Computed values

Compound & Space group & Case & Method & Work function [eV] \\
\hline
VSiTe & P4/nmm & sheet, 2 layers & HSE06+D3(BJ) & 4.52 \\